Calculated properties

- LaFBr₂ in R3m, no. 160, same cell size and shape as LaFI₂: HSE06+BSE (remark: doubtful) Eb (lowest direct exciton) 1.476 eV, lowest bright exciton energy 3.996 eV, RI at 589 nm (incl. excitons) 1.911